## InTe (C2/m), on the lattice of InSe
PBE+D3(BJ) results
wavenumber of the lowest-lying optical phonon at the Brillouin zone centre (negative if imaginary): 32.49 1/cm

## CuPt-ordered Ga$_{0.5}$Al$_{0.5}$As, under uniaxial strain of -2.25% in the [0001] direction
SevenNet-l3i5 (machine-learned potential) results
wavenumber of the lowest-lying optical phonon at the Brillouin zone centre (negative if imaginary): 67.73 1/cm

## InBAs2 (P-4m2), +4.5% biaxial strain in the (001) plane
r2SCAN results
wavenumber of the lowest-lying optical phonon at the Brillouin zone centre (negative if imaginary): 89.13 1/cm

## LuFePt (Imma)
PET-OMat-S (machine-learned potential) results
wavenumber of the lowest-lying optical phonon at the Brillouin zone centre (negative if imaginary): 83.82 1/cm

## ordered Sr$_{0.5}$Ba$_{0.5}$ZrO$_{3}$ (I$\bar{4}$2m, tetragonal)
MACE-MPA-0 (machine-learned potential) results
wavenumber of the lowest-lying optical phonon at the Brillouin zone centre (negative if imaginary): -61.53 1/cm

## ordered In$_{0.5}$Al$_{0.5}$P$_{0.5}$Sb$_{0.5}$ (R3m, rhombohedral), +2% (0001) biaxial strain
PBEsol results
wavenumber of the lowest-lying optical phonon at the Brillouin zone centre (negative if imaginary): 49.74 1/cm

## ordered KTa$_{0.5}$Nb$_{0.5}$O$_{3}$ (Fm$\bar{3}$m, cubic)
PBEsol results
wavenumber of the lowest-lying optical phonon at the Brillouin zone centre (negative if imaginary): -114.2 1/cm
mean electronic dielectric constant ε$_{∞}$: 5.929
n$_{∞}$ (orientational average): 2.435
birefringence n$_{∥}$ − n$_{⊥}$ relative to the optic axis: 0.000
experimental value: KTa0.5Nb0.5O3 (alloy): refractive index 2.275 (film, at 488 nm)

## VMn3N (Pm-3m)
SevenNet-l3i5 (machine-learned potential) results
wavenumber of the lowest-lying optical phonon at the Brillouin zone centre (negative if imaginary): -130.3 1/cm

## antifluorite Be$_{2}$C, uniaxially strained by +3% along [110], zero transverse strain
PBEsol results
wavenumber of the lowest-lying optical phonon at the Brillouin zone centre (negative if imaginary): 560.7 1/cm
mean electronic dielectric constant ε$_{∞}$: 7.103
n$_{∞}$ (orientational average): 2.665
experimental value: unstrained Be2C (Fm-3m): refractive index 2.635

## B20 NiSi (P213)
PBE results
wavenumber of the lowest-lying optical phonon at the Brillouin zone centre (negative if imaginary): 112.0 1/cm

## O2 Si1 (Fd$\bar{3}$m, cubic), under uniaxial strain of +1.2% in the [111] direction
Vashishta (force field) results
wavenumber of the lowest-lying optical phonon at the Brillouin zone centre (negative if imaginary): -151.2 1/cm

## hcp Ir
MEAM (force field) results
wavenumber of the lowest-lying optical phonon at the Brillouin zone centre (negative if imaginary): 144.3 1/cm